Simulation summary

| Crystal | System | Theory | Remark | Result |
|---|---|---|---|---|
| a (110) superlattice of rutile TiO2 and HfO2 | 2 and 2 cation planes in turn, stress-free, space group P-1, the ideal rutile cell's axes a ≤ b, single domain at 0 K and fixed strain | r2SCAN+rVV10 with PBEsol's Born charges and ε∞ | this method missed its lab check; undoped rutile TiO2 comes out much too soft | mean static dielectric constant ε0 47.7; static dielectric constant perpendicular to the layers 40.7; static dielectric constant along a 32.0; static relative permittivity along the b axis 33.0; c-axis static κ 78.2 |
| tantalum-doped, titanium-deficient rutile TiO2 (4 Ta_Ti and 1 Ti vacancy per 16-formula-unit supercell) | most stable of the configurations considered, sp. gr. C2, a ≤ b (ideal rutile axes), single domain at 0 K, cell fixed at its stress-free shape and volume | PBEsol | the same calculation in r2SCAN+rVV10 missed its lab check; the rutile cell can't hold a distortion that may lower it; functionals disagree on whether it's polar; the cell is polar, so this may be a frozen ferroelectric's response; undoped rutile TiO2 comes out much too soft | mean static dielectric constant ε0 192; static dielectric constant along a 172; static relative permittivity along the b axis 172; c-axis static κ 232 |
| Zn-doped, O-deficient tetragonal Hf0.5Zr0.5O2 (P42/nmc) with Zn on 3.12% of cation sites and compensating vacancies on 1.56% of O sites | 0 GPa, Zr16Hf15ZnO63 quasirandom supercell, single configuration | r2SCAN+rVV10 | this method missed its lab check; functionals disagree widely | ⟨ε^S⟩, static relative permittivity 55.2; smallest principal component of the clamped static dielectric tensor 19.0; intermediate principal component of the static permittivity tensor (clamped) 70.9; greatest principal value of the static relative permittivity tensor at zero strain change 75.7 |
| Ce-substituted ZrO2 with the tetragonal P42/nmc structure and an Ce cation fraction of 6.25% | -1% biaxial strain relative to the polar phase's (001) plane, lowest-energy orientation for this phase, one Zr30Ce2O64 SQS cell | r2SCAN+rVV10 | this method missed its lab check | ⟨ε^S⟩, static relative permittivity 43.3; ε⊥ at constant strain (4-fold axis in-plane) 57.2; smallest principal component of the clamped static dielectric tensor 19.3; intermediate principal component of the static permittivity tensor (clamped) 53.4; greatest principal value of the static relative permittivity tensor at zero strain change 57.2 |
| CaZrO3 perovskite | (001) film at +3% biaxial strain, space group Cc, pseudocubic axes a ≤ b, single domain at 0 K and fixed strain | LDA | not checked against measurements | mean static dielectric constant ε0 22.5; static k value in the film thickness direction 19.6; static dielectric constant along a 23.7; static relative permittivity along the b axis 24.0; c-axis static κ 19.6 |
| P21/c monoclinic phase of HfO2 with La dopants on 3.12% of cation sites and Nb co-dopants on 3.12% | 0 GPa, Hf30LaNbO64 quasirandom supercell, single configuration | LDA | - | ⟨ε^S⟩, static relative permittivity 18.3; smallest principal component of the clamped static dielectric tensor 14.8; intermediate principal component of the static permittivity tensor (clamped) 19.0; greatest principal value of the static relative permittivity tensor at zero strain change 21.0 |
| o-Hf0.5Zr0.5O2 (Pca2₁, polar) | (111) film, εxx = εyy = -2%, single SQS cell (Hf16Zr16O64) | PBEsol | not checked against measurements | ⟨ε^S⟩, static relative permittivity 23.0; low-frequency dielectric constant along the growth direction at constant strain 24.4; mean optical dielectric constant 5.34; εaa(0) at fixed strain, a being the long axis 20.1; static dielectric constant along b at fixed strain 25.0; static dielectric constant parallel to the polarization axis c at constant strain 23.8 |
| Si/Ce co-doped tetragonal HfO2 (P42/nmc) with 6.25% Si and 6.25% Ce on the cation sites | 0 GPa, Hf28Si2Ce2O64 quasirandom supercell, single configuration | PBEsol | the same calculation in r2SCAN+rVV10 missed its lab check; the tetragonal cell is distorted, and is tetragonal only on average; the cell is held, and may deform if free; linear only in small fields | ⟨ε^S⟩, static relative permittivity 50.5; smallest principal component of the clamped static dielectric tensor 20.9; intermediate principal component of the static permittivity tensor (clamped) 59.6; greatest principal value of the static relative permittivity tensor at zero strain change 71.1 |
| Cr-doped, O-deficient tetragonal ZrO2 (P42/nmc) with Cr on 18.8% of cation sites and compensating vacancies on 4.69% of O sites | 0 GPa, Zr26Cr6O61 quasirandom supercell, single configuration | HSE06 | the same calculation in r2SCAN+rVV10 missed its lab check; the tetragonal cell is distorted, and is tetragonal only on average | ⟨ε^S⟩, static relative permittivity 30.7; smallest principal component of the clamped static dielectric tensor 22.8; intermediate principal component of the static permittivity tensor (clamped) 26.4; greatest principal value of the static relative permittivity tensor at zero strain change 42.7 |
| polar orthorhombic (Pca21) Hf0.5Zr0.5O2 with Sc on 6.25% of the cation sites and compensating vacancies on 1.56% of the O sites | (111) film at -1% biaxial strain, one quasi-random Hf15Zr15Sc2O63 cell | PBEsol | not checked against measurements | ⟨ε^S⟩, static relative permittivity 23.2; low-frequency dielectric constant along the growth direction at constant strain 23.6; mean optical dielectric constant 5.28; εaa(0) at fixed strain, a being the long axis 20.4; static dielectric constant along b at fixed strain 24.8; static dielectric constant parallel to the polarization axis c at constant strain 24.5 |
| polar Pca2₁ phase of Hf0.5Zr0.5O2 with 3.12 cat.% Ca and compensating vacancies on 1.56% of O sites | (001) film, εxx = εyy = -3%, single SQS cell (Zr16Hf15CaO63) | LDA | not checked against measurements | ⟨ε^S⟩, static relative permittivity 22.1; low-frequency dielectric constant along the growth direction at constant strain 25.4; mean optical dielectric constant 5.29; εaa(0) at fixed strain, a being the long axis 18.6; static dielectric constant along b at fixed strain 22.2; static dielectric constant parallel to the polarization axis c at constant strain 25.4 |
| germanium-doped Hf0.5Zr0.5O2 in the polar Pca2_1 phase, Ge on 6.25% of cation sites | (111) film, εxx = εyy = -2%, single SQS cell (Hf15Zr15Ge2O64) | PBEsol | not checked against measurements | ⟨ε^S⟩, static relative permittivity 25.3; low-frequency dielectric constant along the growth direction at constant strain 28.4; mean optical dielectric constant 5.29; εaa(0) at fixed strain, a being the long axis 20.1; static dielectric constant along b at fixed strain 26.7; static dielectric constant parallel to the polarization axis c at constant strain 29.1 |